Relaxed structures from a DFT study of RhF6 adsorbed on Rh(111) precovered with 7.9 CO per nm²

They can include metastable forms and reference structures, such as a clean host or a free molecule. Learned potentials proposed many of the starting structures, and made any amorphous part.

A slab (C8F6O8Rh65, net moment 1.2 μB), relaxed in rev-vdW-DF2 with the first 32 atoms held:
87
Lattice="10.7803 0 0 -5.3901 9.336 0 0 0 25" pbc="T T F"
Rh 0 1.556 6
Rh 2.695 1.556 6
Rh 5.39 1.556 6
Rh 8.085 1.556 6
Rh -1.347 3.89 6
Rh 1.347 3.89 6
Rh 4.043 3.89 6
Rh 6.738 3.89 6
Rh -2.695 6.224 6
Rh 0 6.224 6
Rh 2.695 6.224 6
Rh 5.39 6.224 6
Rh -4.043 8.558 6
Rh -1.348 8.558 6
Rh 1.348 8.558 6
Rh 4.043 8.558 6
Rh 1.347 0.778 8.2
Rh 4.043 0.778 8.2
Rh 6.738 0.778 8.2
Rh 9.433 0.778 8.2
Rh 0 3.112 8.2
Rh 2.695 3.112 8.2
Rh 5.39 3.112 8.2
Rh 8.085 3.112 8.2
Rh -1.347 5.446 8.2
Rh 1.347 5.446 8.2
Rh 4.043 5.446 8.2
Rh 6.738 5.446 8.2
Rh -2.695 7.78 8.2
Rh 0 7.78 8.2
Rh 2.695 7.78 8.2
Rh 5.39 7.78 8.2
Rh 5.38 0.006 10.38
Rh 8.079 0.003 10.37
Rh 1.346 2.334 10.377
Rh 4.035 2.339 10.351
Rh 6.727 2.339 10.38
Rh 9.423 2.343 10.35
Rh -0.002 4.669 10.389
Rh 2.695 4.669 10.377
Rh 5.399 4.666 10.379
Rh 8.081 4.668 10.383
Rh -1.35 7.006 10.384
Rh 1.335 7.005 10.351
Rh 4.041 7.011 10.373
Rh 6.735 7.003 10.354
Rh -2.689 9.329 10.379
Rh 5.382 9.332 10.372
Rh -1.344 3.879 12.541
Rh 0.011 6.226 12.542
Rh -0.005 1.551 12.567
Rh 2.691 1.554 12.628
Rh 5.386 1.558 12.627
Rh 8.085 1.555 12.58
Rh 1.317 3.907 12.558
Rh 4.041 3.892 12.628
Rh -2.697 6.224 12.569
Rh 2.697 6.23 12.568
Rh 5.378 6.225 12.629
Rh -4.05 8.566 12.628
Rh 1.348 8.558 12.581
Rh 6.782 3.89 12.68
Rh -1.326 8.519 12.68
Rh 4.01 8.577 12.693
C 6.721 0.786 14.015
C 6.731 7.004 14.016
C 1.332 0.851 14.051
C 3.987 2.364 14.069
C 3.971 5.423 14.05
C 6.779 3.891 14.546
C -1.328 8.52 14.546
F -1.312 3.772 14.628
F 1.419 3.847 14.645
F 0.115 6.249 14.629
C 3.967 8.599 14.552
O 6.785 0.751 15.191
O 1.238 0.866 15.221
O 4.012 2.348 15.243
O 3.91 5.49 15.22
O -3.962 6.954 15.191
O 6.732 3.886 15.688
O -1.346 8.564 15.688
O 3.964 8.595 15.696
Rh 0.029 4.648 15.836
F -1.354 5.443 16.794
F -0.009 3.112 16.885
F 1.338 5.45 16.885

A slab (C8F6O8Rh65, net moment 1.1 μB), relaxed in rev-vdW-DF2 with the first 32 atoms held:
87
Lattice="10.7803 0 0 -5.3901 9.336 0 0 0 25" pbc="T T F"
Rh 0 1.556 6
Rh 2.695 1.556 6
Rh 5.39 1.556 6
Rh 8.085 1.556 6
Rh -1.347 3.89 6
Rh 1.347 3.89 6
Rh 4.043 3.89 6
Rh 6.738 3.89 6
Rh -2.695 6.224 6
Rh 0 6.224 6
Rh 2.695 6.224 6
Rh 5.39 6.224 6
Rh -4.043 8.558 6
Rh -1.348 8.558 6
Rh 1.348 8.558 6
Rh 4.043 8.558 6
Rh 1.347 0.778 8.2
Rh 4.043 0.778 8.2
Rh 6.738 0.778 8.2
Rh 9.433 0.778 8.2
Rh 0 3.112 8.2
Rh 2.695 3.112 8.2
Rh 5.39 3.112 8.2
Rh 8.085 3.112 8.2
Rh -1.347 5.446 8.2
Rh 1.347 5.446 8.2
Rh 4.043 5.446 8.2
Rh 6.738 5.446 8.2
Rh -2.695 7.78 8.2
Rh 0 7.78 8.2
Rh 2.695 7.78 8.2
Rh 5.39 7.78 8.2
Rh 2.697 -0.001 10.39
Rh 5.388 0.017 10.417
Rh 1.347 2.335 10.37
Rh 4.033 2.338 10.37
Rh 6.741 2.328 10.369
Rh 9.426 2.336 10.366
Rh -0.006 4.677 10.363
Rh 2.698 4.676 10.359
Rh 5.386 4.668 10.354
Rh 8.075 4.668 10.351
Rh -1.344 7.018 10.371
Rh 1.337 6.999 10.411
Rh 4.022 7.005 10.365
Rh 6.733 7.006 10.375
Rh 2.675 9.334 10.38
Rh 5.382 9.324 10.353
Rh -4.052 8.594 12.528
Rh 2.691 1.533 12.554
Rh -0.01 1.559 12.563
Rh -1.343 3.886 12.573
Rh 1.338 3.899 12.62
Rh 4.022 3.884 12.565
Rh 6.733 3.909 12.565
Rh -2.706 6.204 12.579
Rh 5.403 6.229 12.643
Rh -1.378 8.567 12.556
Rh 4.042 8.574 12.561
Rh 5.372 1.593 12.652
Rh 8.09 1.567 12.673
Rh -0.048 6.242 12.664
Rh 2.701 6.22 12.663
Rh 1.332 8.558 12.676
C 0.102 3.049 14.018
C 2.684 4.543 14.036
C 6.749 5.463 14.036
C 4.174 7.099 14.034
C 5.316 2.215 14.42
C 8.263 1.615 14.522
C -0.418 6.026 14.483
C 1.313 8.452 14.532
F -4.239 8.606 14.602
F 2.599 1.597 14.656
F -1.465 8.534 14.657
O 0.02 3.021 15.19
O 2.764 4.544 15.209
O 6.831 5.369 15.205
O 4.112 7.208 15.203
O 5.338 2.554 15.516
O -0.595 5.879 15.606
O 8.347 1.636 15.665
O 1.316 8.388 15.676
Rh -2.867 9.325 15.852
F -2.927 7.747 16.834
F 1.17 0.773 16.86
F 3.861 0.679 16.951

A slab (C8F6O8Rh65), relaxed in rev-vdW-DF2 with the first 32 atoms held:
87
Lattice="10.7803 0 0 -5.3901 9.336 0 0 0 25" pbc="T T F"
Rh 0 1.556 6
Rh 2.695 1.556 6
Rh 5.39 1.556 6
Rh 8.085 1.556 6
Rh -1.347 3.89 6
Rh 1.347 3.89 6
Rh 4.043 3.89 6
Rh 6.738 3.89 6
Rh -2.695 6.224 6
Rh 0 6.224 6
Rh 2.695 6.224 6
Rh 5.39 6.224 6
Rh -4.043 8.558 6
Rh -1.348 8.558 6
Rh 1.348 8.558 6
Rh 4.043 8.558 6
Rh 1.347 0.778 8.2
Rh 4.043 0.778 8.2
Rh 6.738 0.778 8.2
Rh 9.433 0.778 8.2
Rh 0 3.112 8.2
Rh 2.695 3.112 8.2
Rh 5.39 3.112 8.2
Rh 8.085 3.112 8.2
Rh -1.347 5.446 8.2
Rh 1.347 5.446 8.2
Rh 4.043 5.446 8.2
Rh 6.738 5.446 8.2
Rh -2.695 7.78 8.2
Rh 0 7.78 8.2
Rh 2.695 7.78 8.2
Rh 5.39 7.78 8.2
Rh 4.033 2.334 10.318
Rh 2.678 4.672 10.348
Rh 5.402 4.671 10.35
Rh 4.037 7.024 10.349
Rh 8.088 0.002 10.385
Rh 10.77 0.004 10.38
Rh 1.338 2.332 10.4
Rh 6.739 2.332 10.402
Rh 9.424 2.337 10.367
Rh 0.009 4.653 10.406
Rh 8.073 4.657 10.407
Rh -1.354 6.999 10.367
Rh 1.35 6.998 10.379
Rh 6.717 6.998 10.377
Rh -2.701 9.325 10.368
Rh -0.002 9.326 10.371
Rh 4.038 3.885 12.433
Rh 5.379 1.58 12.546
Rh 2.673 6.234 12.539
Rh 5.407 6.238 12.549
Rh 0.001 1.572 12.646
Rh 2.692 1.574 12.551
Rh 8.073 1.572 12.649
Rh 1.412 3.893 12.629
Rh 6.662 3.897 12.63
Rh -2.687 6.218 12.647
Rh -0.009 6.214 12.638
Rh -4.037 8.577 12.648
Rh -1.349 3.897 12.663
Rh -1.353 8.576 12.653
Rh 1.338 8.578 12.655
Rh 4.041 8.55 12.652
C -3.979 6.983 14.048
C 1.282 6.989 14.04
C 1.24 0.783 14.077
C 6.828 0.776 14.078
C -1.356 2.396 14.099
C -1.378 5.374 14.121
F 4.036 5.733 14.207
F 4.04 1.964 14.273
C 4.038 8.507 14.518
C -1.357 8.585 14.518
F 2.019 3.867 14.788
F 6.059 3.867 14.779
O 1.382 0.845 15.238
O 6.68 0.846 15.238
Rh 4.037 3.864 15.164
O 1.407 6.924 15.206
O 6.677 6.938 15.214
O -1.352 2.357 15.272
O -1.365 5.418 15.291
O 4.039 8.505 15.661
O -1.355 8.562 15.661
F 4.033 2.578 16.517
F 4.041 5.199 16.468

A slab (C8F6O8Rh65), relaxed in rev-vdW-DF2 with the first 32 atoms held:
87
Lattice="10.7803 0 0 -5.3901 9.336 0 0 0 25" pbc="T T F"
Rh 0 1.556 6
Rh 2.695 1.556 6
Rh 5.39 1.556 6
Rh 8.085 1.556 6
Rh -1.347 3.89 6
Rh 1.347 3.89 6
Rh 4.043 3.89 6
Rh 6.738 3.89 6
Rh -2.695 6.224 6
Rh 0 6.224 6
Rh 2.695 6.224 6
Rh 5.39 6.224 6
Rh -4.043 8.558 6
Rh -1.348 8.558 6
Rh 1.348 8.558 6
Rh 4.043 8.558 6
Rh 1.347 0.778 8.2
Rh 4.043 0.778 8.2
Rh 6.738 0.778 8.2
Rh 9.433 0.778 8.2
Rh 0 3.112 8.2
Rh 2.695 3.112 8.2
Rh 5.39 3.112 8.2
Rh 8.085 3.112 8.2
Rh -1.347 5.446 8.2
Rh 1.347 5.446 8.2
Rh 4.043 5.446 8.2
Rh 6.738 5.446 8.2
Rh -2.695 7.78 8.2
Rh 0 7.78 8.2
Rh 2.695 7.78 8.2
Rh 5.39 7.78 8.2
Rh 5.389 0.002 10.347
Rh -1.356 6.997 10.341
Rh 2.689 0.005 10.352
Rh -1.351 2.341 10.376
Rh 1.354 2.334 10.383
Rh 6.716 2.329 10.388
Rh 4.039 2.357 10.362
Rh -0.005 4.677 10.393
Rh 2.702 4.668 10.382
Rh 5.384 4.669 10.376
Rh 8.082 4.659 10.366
Rh 1.356 6.995 10.355
Rh 4.037 7.006 10.362
Rh 6.722 7 10.37
Rh -5.381 9.33 10.396
Rh 2.678 9.328 10.398
Rh -0.022 6.238 12.547
Rh -3.986 8.553 12.537
Rh -1.389 8.567 12.478
Rh 1.299 8.565 12.512
Rh 8.096 1.549 12.646
Rh -0.006 1.55 12.633
Rh 2.701 1.562 12.588
Rh 5.393 1.563 12.614
Rh 6.745 3.903 12.632
Rh -2.705 6.213 12.574
Rh 2.685 6.239 12.645
Rh 5.392 6.236 12.638
Rh 4.041 8.567 12.643
Rh -1.351 3.93 12.685
Rh 1.341 3.909 12.657
Rh 4.051 3.884 12.654
C 1.274 2.331 14.047
C 9.446 0.732 14.111
C 6.832 2.308 14.054
C 1.548 5.356 14.107
C 6.71 5.551 14.071
C 4.044 7.075 14.087
F 0.169 7.814 14.256
F 4.067 1.252 14.473
C 4.103 3.89 14.522
C -1.34 4.015 14.547
F -3.424 8.441 14.503
O 1.371 2.288 15.215
O 6.743 2.317 15.224
O 6.775 5.54 15.24
O 9.448 0.757 15.282
O 1.398 5.446 15.262
O 4.053 7.049 15.26
Rh -1.475 8.717 15.299
O 4.134 3.931 15.664
O -1.323 4.021 15.69
F -1.636 6.968 15.965
F 0.04 9.136 16.297
F 2.791 0.175 16.542

A slab (C8F6O8Rh65, net moment 1.1 μB), relaxed in rev-vdW-DF2 with the first 32 atoms held:
87
Lattice="10.7803 0 0 -5.3901 9.336 0 0 0 25" pbc="T T F"
Rh 0 1.556 6
Rh 2.695 1.556 6
Rh 5.39 1.556 6
Rh 8.085 1.556 6
Rh -1.347 3.89 6
Rh 1.347 3.89 6
Rh 4.043 3.89 6
Rh 6.738 3.89 6
Rh -2.695 6.224 6
Rh 0 6.224 6
Rh 2.695 6.224 6
Rh 5.39 6.224 6
Rh -4.043 8.558 6
Rh -1.348 8.558 6
Rh 1.348 8.558 6
Rh 4.043 8.558 6
Rh 1.347 0.778 8.2
Rh 4.043 0.778 8.2
Rh 6.738 0.778 8.2
Rh 9.433 0.778 8.2
Rh 0 3.112 8.2
Rh 2.695 3.112 8.2
Rh 5.39 3.112 8.2
Rh 8.085 3.112 8.2
Rh -1.347 5.446 8.2
Rh 1.347 5.446 8.2
Rh 4.043 5.446 8.2
Rh 6.738 5.446 8.2
Rh -2.695 7.78 8.2
Rh 0 7.78 8.2
Rh 2.695 7.78 8.2
Rh 5.39 7.78 8.2
Rh 2.683 4.669 10.344
Rh -0.002 0.006 10.372
Rh 2.696 0.003 10.375
Rh -1.349 2.336 10.366
Rh 1.34 2.334 10.369
Rh 4.033 2.334 10.357
Rh 6.733 2.33 10.376
Rh -2.691 4.662 10.389
Rh 0.004 4.666 10.368
Rh 5.398 4.66 10.378
Rh -4.045 7.004 10.384
Rh -1.347 7.001 10.385
Rh 1.341 7.008 10.357
Rh 4.038 7.009 10.369
Rh -0.013 9.332 10.368
Rh 2.699 9.33 10.372
Rh -2.712 6.221 12.539
Rh 5.378 6.202 12.549
Rh -4.04 8.55 12.533
Rh 8.072 1.543 12.618
Rh 5.376 1.554 12.634
Rh 1.365 3.908 12.561
Rh 4.018 3.899 12.557
Rh 6.734 3.92 12.551
Rh 2.726 6.217 12.56
Rh 1.348 8.576 12.616
Rh 0.003 1.533 12.673
Rh 2.674 1.565 12.676
Rh -1.349 3.876 12.654
Rh 0.01 6.23 12.668
Rh -1.386 8.53 12.666
Rh 4.082 8.523 12.668
C 4.068 2.403 14.045
C 0.007 4.667 14.028
C 1.44 7.083 14.011
C 6.692 0.842 14.09
C 9.296 2.291 14.084
C 1.335 1.207 14.17
C -1.417 8.539 14.534
C 4.157 8.547 14.533
F 6.729 3.797 14.639
F 5.238 6.096 14.635
F -2.718 6.211 14.624
O 4.066 2.532 15.212
O 0.143 4.585 15.193
O 1.56 7.037 15.182
O 6.697 0.808 15.261
O 1.341 1.067 15.33
O 9.291 2.285 15.255
O -1.401 8.585 15.676
O 4.178 8.602 15.674
Rh 6.686 5.4 15.834
F 6.645 6.991 16.802
F 5.378 4.62 16.898
F -2.714 4.703 16.864
